Al$_2$CoFe (P4/mmm)
functional: r²SCAN
remark: doubtful: it relaxed to a cell whose proportions differ from the given one's by over 8%
net spin moment: 0.54 μB per atom

Cr3Si (Pm-3n), +3% biaxial strain in the (001) plane
functional: r²SCAN
ρ$_{calc}$: 6.548 g/cm³
mean nearest-neighbour (NN) spacing: 2.320 Å
minimum first-shell distance around Cr: 2.200 Å
distance from chromium to the furthest atom in its first coordination sphere: 2.802 Å
ε$_⊥$ (normal to the (001) plane): -1.627 %
experiment: unstrained Cr3Si (A15, Pm-3n): density 6.52 g/cm³ (pycnometric)

Al$_4$Pd$_2$CaSrSi$_2$ (C2), (100) in-plane biaxial strain of -1.2%
functional: PET-OMat-S (machine-learned potential)
elastic strain energy: 2.660 meV atom⁻¹
mean biaxial stress (tension positive): -1.839 GPa

SnMgLi$_2$S$_4$ (I$\bar{4}$)
functional: DFT-LDA
theoretical bandgap energy: 2.32 eV

Al$_3$PdSr (I4mm)
functional: HSE
K$_0$: 71 GPa

C4H10F4GeS2 (P21/c), at 4.5 GPa
functional: SevenNet-0+D3(BJ) (machine-learned potential)
softest optical mode frequency at q = 0 (negative if unstable): 35.54 cm⁻¹

Au$_3$Mg$_4$Sb (I4/mmm)
functional: DFT-LDA
V/N: 18.2 Å³ per atom

Cr2RhPt (Cmmm), on the lattice of V2RhPt
functional: GGA-PBEsol
net spin moment: 0.26 μB per atom

Ca4AgSnN2 (Amm2)
functional: r²SCAN
distance from calcium to the furthest atom in its first coordination sphere: 2.520 Å

Ge$_2$H$_6$Zn (P2$_1$/c)
functional: rVV10
formation energy: 0.16 eV atom⁻¹

alpha-MoNiO$_4$, (001) in-plane biaxial strain of +2.4%
functional: GW (G₀W₀@r2SCAN)
theoretical bandgap energy: 4.36 eV
experiment: unstrained MoNiO4 (C2/m): band gap 2.0 eV

FeCaSb$_2$ (P4/nmm), at a pressure of 1 GPa
functional: GGA-PBEsol
cell length a: 4.252 Å
length of lattice vector c: 9.845 Å
ρ$_{calc}$: 6.334 g/cm³
mean nearest-neighbour (NN) spacing: 2.812 Å
minimum first-shell distance around Ca: 3.197 Å
distance from calcium to the furthest atom in its first coordination sphere: 3.263 Å